compound & system & method & remark & areal density of contacts from the film's O to the electrode's Cr [per nm²] & shortest length of contacts from the film's O to the electrode's Cr [Å] & mean length of contacts from the film's O to the electrode's Cr [Å] & areal density of contacts from the film's Pb to the electrode's Cr [per nm²] & shortest length of contacts from the film's Pb to the electrode's Cr [Å] & mean length of contacts from the film's Pb to the electrode's Cr [Å] \\
\hline
tetragonal (P4mm) PbTiO$_3$(001) sandwiched between short-circuited Cr(001) electrodes & 16 cation planes thick, ending in TiO2 below and PbO above, bcc Cr strained to fit the film, abrupt single-domain model, polarized toward the top interface, at the interface that the polarization points toward & r²SCAN+rVV10 & not checked against measurements & 6.6 & 1.98 & 1.98 & 33.2 & 2.59 & 3.21 \\